Simulation summary

Q: What does rev-vdW-DF2 give for bond scission in adsorbed SiH2Br2 yielding SiH2Br* + Br* on the Si/Ti-terminated (131) plane of the C54 polymorph of TiSi2 (Miller indices for a < b < c) (remark: it probably has a faster way to split)?
A: The Si-Br distance in the transition state (breaking bond) is 3.16 Å, the magnitude of the transition state's imaginary frequency (rigid slab) is 66 cm-1, the net Bader charge on the adsorbate in the transition state is -0.97 e and the zero-point correction to the forward barrier is -0.02 eV.